Computed values

Formula, Symmetry, Case, Functional, Remark, Result
RbAsF6, R-3, "neutral F vacancy, 24-atom cell", r2SCAN, -, mean outward shift of the defect site's first shell of neighbours -0.042 Å; largest shift of a host atom 0.193 Å
monoclinic In₂Ge₂O₇, -, "(110)-oriented surface, d_slab = 15.9 Å", BLYP, doubtful: it includes the strain energy of another functional's geometry, surface energy 0.6 J/m2
Y₄O₄Br₃Cl, I4mm, -, PBEsol, doubtful: it includes the strain energy of another functional's geometry, energy of mixing from YOCl and YOBr in the P4/nmm structure 7.396 meV/atom
BiSbSeTe₂, -, freestanding sheet, PBE, doubtful, electron affinity 4.5 eV
Sb4Se3Te3, Pm, -, PBE+D3(BJ), -, volume 29 Å³/atom
Ag₃Cu₅O₄, Cm, "neutral oxygen vacancy (V_O) (next to 2 Cu), 24-atom simulation cell, with respect to the elemental phases", r2SCAN, doubtful: it includes the strain energy of another functional's geometry, formation energy 1.6 eV
Ag₂In₃, P3̄m1, "(0001)-oriented surface, d_slab = 11.7 Å", PBEsol, -, density of states within about 0.2 eV of the Fermi level 0.404 states/eV per atom
tetradymite-type Sb₂SeTe₂, -, "substitutional arsenic impurity at the tellurium site (As_Te), 1 in every 14 substituted", PBE+D3(BJ), -, lattice constant a 4.157 Å; lattice constant c 29.30 Å; mean distance from the doped site to its 3 nearest neighbours 2.750 Å; change in volume per atom -1.344 %